formula  space group  case  theory  result  measured
monoclinic ZnNaBO3  C2/c, no. 15  -  r2SCAN  reciprocal of the direction-averaged inverse hole effective mass 1.393 m₀  -
monoclinic AlScO3  C2/m, no. 12  +0.75% biaxial strain in the (001) plane  LDA  a-axis length 10.94 angstrom; b 2.986 angstrom; c-axis lattice parameter 6.479 angstrom; ρ 3.909 g cm⁻³; mean NN distance 1.904 angstrom; shortest O–neighbor distance in the first coordination shell 1.791 angstrom  unstrained AlScO3 (perovskite, Pnma): density 4.28 g/cm³